DFT results

Formula  Symmetry  Theory  Remark  Lowest photon energy with direct absorption coefficient α_dir ≥ 1 μm⁻¹ [eV]  Theoretical offset of the absorption onset above the band gap [eV]  Lowest photon energy with direct absorption coefficient α_dir ≥ 10 μm⁻¹ [eV]  α_direct at λ = 589 nm [per μm]  Theoretical maximum power conversion efficiency of a 0.5 μm thick solar cell from direct absorption [%]
CsF6NiRh  P312, no. 149  r²SCAN+U shifted to the HSE06 gap  -  4.66  0.05  6.39  0.00  0.0
NiSe2O5  Pbcn  r²SCAN+U shifted to the HSE06 gap  -  4.41  0.36  4.83  0.00  0.0
Mg2MnO4  Cmmm, no. 65  r²SCAN+U shifted to the HSE06 gap  -  4.41  0.33  4.51  0.00  0.0
MnP4O11  P-1  r²SCAN+U shifted to the HSE06 gap  -  6.52  1.28  8.55  0.00  0.0
C3H4BN2Cl3  P-1, no. 2  r²SCAN+rVV10 shifted to the HSE06 gap  -  5.82  0.13  5.88  0.00  0.0
ScGaS3  Pnma  r²SCAN shifted to the HSE06 gap  -  3.28  0.25  3.60  0.00  2.3
BaSnF6  Cmme  r²SCAN shifted to the HSE06 gap  -  7.02  0.12  7.55  0.00  0.0
NH4Zn(HPO4)(H2PO4)  P21/c  r²SCAN+rVV10 shifted to the HSE06 gap  -  7.33  0.63  8.27  0.00  0.0
Ca2SBr2  R-3m  r²SCAN+rVV10 shifted to the HSE06 gap  -  5.37  0.77  5.39  0.00  0.0
F6SeSr  R-3m, no. 166  r²SCAN shifted to the HSE06 gap  -  5.38  0.09  5.41  0.00  0.0
C12H20O5  C2, no. 5  r²SCAN+rVV10 shifted to the HSE06 gap  -  5.86  0.04  6.12  0.00  0.0
InKO8W2  P-3m1, no. 164  r²SCAN shifted to the HSE06 gap  -  6.40  0.12  6.55  0.00  0.0
AlBi2O6Sc  P2_1/c, no. 14  r²SCAN shifted to the HSE06 gap  -  3.87  0.14  4.18  0.00  0.1
F3OSb  P4_2/mnm, no. 136  r²SCAN+rVV10 shifted to the HSE06 gap  -  4.45  0.30  6.03  0.00  0.0
TlNbV2O8  Pnma  r²SCAN shifted to the HSE06 gap  -  3.76  0.10  4.09  0.00  0.4
F2HfO6P2  P-3m1, no. 164  r²SCAN+rVV10 shifted to the HSE06 gap  -  7.41  0.69  7.69  0.00  0.0
Ca2Na3S6U  C2/m, no. 12  r²SCAN shifted to the HSE06 gap  -  3.64  0.64  3.82  0.00  1.5
C12H14Br2N2Zn  C2/c, no. 15  r²SCAN+rVV10 shifted to the HSE06 gap  -  5.11  0.17  5.15  0.00  0.0
CaZn2Cl6  C2/m  r²SCAN+rVV10 shifted to the HSE06 gap  -  5.72  0.14  6.34  0.00  0.0
Be4H2O9Si2  Cmc2_1, no. 36  r²SCAN shifted to the HSE06 gap  -  8.22  0.39  8.94  0.00  0.0
FrO2Tb  P6_3/mmc, no. 194  r²SCAN shifted to the HSE06 gap  4f levels left out  4.28  0.33  5.33  0.00  0.0
F2IRbTl2  P2_1/m, no. 11  r²SCAN shifted to the HSE06 gap + spin-orbit coupling  -  3.42  0.11  3.63  0.00  1.5
AlO6PuSr  P-31c, no. 163  r²SCAN shifted to the HSE06 gap  -  3.18  0.27  3.36  0.00  3.6
CeF6Ti  Immm, no. 71  r²SCAN+U shifted to the HSE06 gap  -  3.26  0.17  5.79  0.00  1.6